## FeSi [Pm-3m]
SevenNet-l3i5 (machine-learned potential) results
enthalpy of formation: -0.49 eV/atom
experiment: FeSi (P213): formation enthalpy -80.3 kJ/mol (298 K)

## Al5InSb4As2 [Cm, no. 8]
PET-OMat-S (machine-learned potential) results
enthalpy of formation: -0.21 eV/atom

## Hf3CN2 [P2/m]
r2SCAN results
enthalpy of formation: -1.78 eV/atom

## Te2MoO9 [P4/mmm, no. 123]
PBE results
enthalpy of formation: -1.06 eV/atom

## MgHgBr4 [P-4m2, no. 115]
PBE+D3(BJ) results
enthalpy of formation: -1.15 eV/atom

## Sn2InAl3O8 [Cm]
PBEsol results
enthalpy of formation: -2.21 eV/atom

## AuTaN2 [R-3m]
PBEsol results
remark: doubtful: it includes the strain energy of another functional's geometry
enthalpy of formation: -0.72 eV/atom

## Au2PdIn [P3m1, no. 156]
SevenNet-l3i5 (machine-learned potential) results
enthalpy of formation: -0.12 eV/atom